Calculated properties

compound  symmetry  theory  mean distance d_avg of the 12 nearest atoms from the Ca site [Å]
Ca₂HfRuO₆  No. 12  PBE  2.824
BaCaTi2O6  Cm  r²SCAN  2.751